Calculated properties

Formula & Space group & Case & Functional & Remark & Result \\
\hline
Ca$_{2}$AuGe$_{2}$ & C2/m, monoclinic & Sr substitutional on Ca (11-fold site), substitution level 1/12 & r2SCAN+SOC & doubtful: it includes the strain energy of another functional's geometry & substitution energy E$_{sub}$ 0.16 eV \\
Co2Pd2Ni5 & - & (100) film, about 10 Å thick (on the ordered crystal's own axes) & DFT-HSE06 & - & theoretical band-gap energy 0.00 eV \\